Computed values

compound  space group  system  method  remark  result
β-Si3N4  -  V_N–O_N center, lowest-energy structure taken separately for each charge  DD-r²SCAN  not checked against measurements  Ω_rel at q = 0 -0.5 Å^3; biaxial strain coefficient of the formation energy, (001) plane, tensile strain positive, charge state q = 0 -77 meV/%; strain derivative of the defect formation energy for uniaxial stress along [100] (tensile strain positive), charge state 0, minimum over defect orientations -185 meV/%; dE_f/dε for uniaxial stress ∥ [100] (ε > 0 in tension, q = 0, max. over orientations) 168 meV/%
WC  P-6m2, #187  unsupported (0001) film with a thickness of 1.85 nm, made, 13-atomic-layer slab, W termination on both surfaces, 300 K, current ∥ [1-100]  RPBE on rescaled r²SCAN geometries  not checked against measurements  ballistic-limit G/W (chemical potential shift Δμ = -0.2 eV) 9.92 G₀/nm; ballistic-limit G/W (chemical potential shift Δμ = -0.1 eV) 9.07 G₀/nm; ballistic-limit G/W (chemical potential shift Δμ = +0.1 eV) 7.45 G₀/nm; ballistic-limit G/W (chemical potential shift Δμ = +0.2 eV) 6.84 G₀/nm
CF2O adsorbed on Mo(110)  -  -  rev-vdW-DF2  some starts fell apart, so it may be short-lived  vibrational zero-point energy change accompanying adsorption -0.05 eV; Bader net charge Q_ads -1.23 e; work-function difference between the surface with and without the adsorbate, one adsorbate per 1.12 nm² 0.32 eV; highest unscaled harmonic adsorbate frequency ω_max 917 cm-1
Al-substituted polar orthorhombic Hf0.5Zr0.5O2 with Al on 6.25% of cation sites, having compensating vacancies on 1.56% and uncompensated vacancies on 1.56% of its O sites  -  cell relaxed to zero stress, single Hf15Zr15Al2O62 SQS, all units switched together via the tetragonal structure  LDA  the same calculation in r2SCAN+rVV10 missed its lab check; the tetragonal structure is distorted; real films switch at far lower fields  forward intrinsic coercive field (maximum-slope estimate from the switching path) 9.7 MV/cm; Ec (intrinsic, max. path slope, backward) 4.9 MV/cm
reduced-density amorphous InGaZnO4 (ρ = 5.53 g cm⁻³)  -  O atom (bonded to 3 Ga; 3.02 Å from the defect) at interstitial H (charge -1; as a hydroxyl; nearest metals In at 2.5 Å, In at 2.7 Å, Ga at 2.9 Å, In at 3.0 Å and Ga at 3.0 Å)  r²SCAN  not checked against measurements; a learned potential made the glass; it may ionize in a larger cell; metals trap two of the electrons, and in HSE06 such forms are almost never as stable as charge +1; without the cell's charged background, about 0.2 eV higher per unit of positive charge; with the core hole its sign may differ  initial-state ΔBE(O 1s) vs. the O mean in the defect-free film 0.35 eV; defect-induced initial-state shift in the O 1s binding energy of the same atom 0.18 eV
As substituting for Si at the Σ5 (310)[001] symmetric tilt grain boundary in diamond-cubic Si  -  most stable site, charge +1, one solute atom per 0.94 nm²  r²SCAN  no finite-size charge correction  shortest As–Si interatomic distance involving the solute 2.39 Å; Voronoi atomic volume of segregated As 21.7 Å^3
C on O's site with added H near the interface of amorphous SiO2 on amorphous InGaZnO4 (model 2)  -  1.7 Å into the amorphous SiO2 from interface 1  HSE  one site in one model; a metastable level; the passivant doesn't stay bonded at the defect; includes a wider rearrangement of the stack; its depth differs with its charge; this method missed its lab check  E(+3/+2) − EV, with EV of amorphous InGaZnO4 1.54 eV
a-InGaZnO (In:Ga:Zn = 1:2:1)  -  Zn atom (bonded to 5 O; 3.62 Å from the defect) at an O vacancy holding one H (charge -1; as H on metal; the missing O was bonded to 1 In, 2 Ga and 1 Zn; nearest metals Ga at 1.8 Å, In at 2.0 Å, In at 2.2 Å, Zn at 2.5 Å and In at 3.2 Å)  r²SCAN  such values missed their lab check; a learned potential made the glass; the structure isn't a minimum in HSE06; metals trap two of the electrons, and in HSE06 such forms are almost never as stable as charge +1  zinc-67 quadrupolar coupling C_Q 18.7 MHz; electric field gradient asymmetry parameter 0.66
GaP  -  V_Ga–O_P center, lowest-energy structure taken separately for each charge  HSE  not checked against measurements  defect level E(-1/-2) − Ev, hydrostatic strain with ΔV/V₀ = -1.5% 0.822 eV; defect level E(-1/-2) − Ev, hydrostatic strain with ΔV/V₀ = +1.5% 0.855 eV; (-1/-2) transition level above the valence band maximum under +2% biaxial (001) in-plane strain, for the lowest-energy orientation 0.775 eV; (-1/-2) charge transition level above the VBM at -1% strain under uniaxial stress along [110], most favorable defect orientation 0.811 eV; (-1/-2) charge transition level above the VBM at +1% strain under uniaxial stress along [110], most favorable defect orientation 0.824 eV
amorphous In-Ga-Zn oxide (In:Ga:Zn = 4:1:1)  -  O atom (bonded to 3 In and 1 Zn; 2.87 Å from the defect) at interstitial H (charge -1; as H on metal; nearest metals In at 1.8 Å, In at 1.9 Å, Zn at 3.1 Å, In at 3.3 Å and Ga at 3.3 Å)  r²SCAN  not checked against measurements; a learned potential made the glass; usually not the lowest form at this charge; without the cell's charged background, about 0.2 eV higher per unit of positive charge; with the core hole its sign may differ  initial-state ΔBE(O 1s) vs. the O mean in the defect-free film 0.12 eV; defect-induced initial-state shift in the O 1s binding energy of the same atom 0.31 eV
amorphous SiO2 with 4.1 OH per nm²  -  BCl3 adsorbed, 1.45 nm² cell  transition-state theory on r²SCAN+rVV10  not checked against measurements; one patch of a glass that a learned potential made; the slab has a lower form  Arrhenius desorption activation energy of the intact molecule at 250 °C 0.78 eV; log10 A (s⁻¹), molecular desorption, 250 °C 17.3; log10(k_des/s⁻¹) for molecular desorption at 150 °C 8.0; log10(k_des/s⁻¹) for molecular desorption at 250 °C 9.8; log10(k_des/s⁻¹) for molecular desorption at 350 °C 11.0; log10(k_des/s⁻¹) for molecular desorption at 450 °C 11.8
single Cl-for-O substitution in an amorphous oxide with cation composition In:Ga:Zn = 5:1:6  -  n-type limit (EF at the CBM), references ½Cl2 and ½O2  HISS  a learned potential made the glass; not checked against measurements; the sites that gave a value needn't be typical; some sites trap no further electrons; some of its traps are shallow in r2SCAN, and may ionise in a larger cell  site-to-site standard deviation of the formation energy in charge state -1 0.63 eV
F-covered monoclinic HfO2(-111), 18.3 F atoms/nm²  -  reaction HfBr2* + F* + SiBr4(g) → HfBr3* + SiFBr3(g) at a top Hf atom (originally bonded to already come out onto the surface, 6.3 Å from its site, and has 6 F), 1.31 nm² cell of a rebuilt version of the surface  r²SCAN+rVV10  not checked against measurements; the surface has many rebuilt forms, and lower ones may exist; the surface is metastable, as it has a lower form  reaction energy of the ligand's uptake -0.27 eV
decomposition of surface-bound CCCHO to surface-bound CCCO and hydrogen adatom on Ru(10-15)  -  -  rev-vdW-DF2  not checked against measurements  energy change of the surface reaction, each species adsorbed on its own -0.12 eV
gaseous 1,1-dimethylhydrazine (Me2NNH2)  -  N atom (bonded to 2 H and N), gas phase, single molecule  r²SCAN+rVV10  -  d_min(N–H) 1.01 Å; maximum N–H bond length 1.03 Å; interatomic distance between bonded N atoms 1.43 Å
Pd2Zn  Pnma, #62  -  rev-vdW-DF2  -  volume 14.5 Å³ per atom